* P2SrZn2 (#164), [11-20]–[0001] shear strain: +3%: PBEsol (remark: doubtful) electron effective mass m* 0.32 mₑ
* ordered SnS1.5Se0.5 (#44), uniaxial strain ε = +1.2% along [100]: vdW-DF electron effective mass m* 0.42 mₑ
* K5AuO2I2 (Pbam), at 2 GPa: WC electron effective mass m* 0.86 mₑ
* ordered Cd0.25Zn0.75Te (#8): PBEsol electron effective mass m* 0.08 mₑ
* B2LaS6Sc (#148): SCAN electron effective mass m* 1.07 mₑ
* ordered Ba0.5Sr0.5HfO3 (#123), uniaxial strain ε = +1% along [001]: AM05 electron effective mass m* 0.46 mₑ
* insoluble anhydrite (calcium sulphate), uniaxially strained by +1.6% along [100], zero transverse strain: PBEsol electron effective mass m* 0.52 mₑ
* Cs4F5Tl (#12): PBEsol (remark: doubtful) electron effective mass m* 1.03 mₑ